Computed values

compound  space group  theory  result
tetragonal intermetallic LaFe$_2$Ga$_2$  I4/mmm  r2SCAN+rVV10  DOS within ~0.2 eV of E$_F$ 0.775 states/eV per atom; DOS spin polarization near E$_F$ -18.67 %; maximum spin magnetic moment on a single atom 2.860 μ_B
tetragonal intermetallic BaPt$_2$Zn$_2$  I4/mmm  DFT (LDA)  DOS within ~0.2 eV of E$_F$ 0.373 states/eV per atom